Calculated properties

compound; space group; case; functional; remark; arsenic-75 quadrupolar coupling constant C_Q [MHz]
zinc-blende GaAs; F-43m; Pt on Ga's site, charge -2, spin 1/2, about Cs symmetry, nucleus: As with 1 Pt at 2.42 Å and 3 Ga at 2.43 to 2.44 Å, 2.42 Å from the atom with the most spin; r²SCAN on HSE06 geometries; rough, as it's sensitive to the k-mesh; -7.53